- VF5 (P-4): r2SCAN+rVV10 computed band-gap energy 3.37 eV
- NaMoO3 (Pm-3m): r2SCAN+rVV10 (remark: the magnetic order is undecided) net magnetization 0.03 μ_B/atom
- molybdenum trioxide (MoO$_{3}$) (P2$_{1}$2$_{1}$2$_{1}$, #19): r2SCAN shear modulus G 27 GPa, tensile modulus 62 GPa
- YHf3N2 (P63/mmc): LDA net magnetization 0.00 μ_B/atom
- Na$_{2}$Ca$_{11}$Mg$_{21}$Ga$_{2}$O$_{36}$ (P3m1, #156): PBE0 V/N 10.7 Å^3/atom
- 6H-boron nitride (P6$_{3}$mc, #186): r2SCAN+rVV10 m$_{h}$* along the lightest direction 0.87 m₀, maximum eigenvalue of the hole effective-mass tensor 1.21 m₀, splitting between the spin-up and spin-down valence band maxima 0.00 eV, energy separation between the highest and second-highest valence bands at the VBM k-point 0.00 eV
- NbSbO$_{5}$ (P2$_{1}$/c, #14), neutral vacant oxygen site (VO), O-rich: PBEsol defect formation energy 2.37 eV
- Al$_{2}$SiSe (Pna2$_{1}$, #33): HSE06 computed band-gap energy 1.95 eV
- HfV$_{2}$O$_{6}$(001) slab (C2/m, #12): r2SCAN+U+rVV10 ionization energy 5.39 eV
- Sm12ScPd11AgSn11 (Amm2): r2SCAN D$_{calc}$ 9.01 g/cm3, E$_{compound}$ − E$_{competing}$ phases 26 meV/atom, total density of states (TDOS) at E$_{F}$ 0.39 per eV per atom
- Hg10 Mg1 S8 Se4 Tc1 (P1, No. 1): r2SCAN+rVV10 net magnetization 0.00 μ_B/atom
- Mg3B2N4 (I213), (110) surface: r2SCAN surface formation energy 1.16 J/m²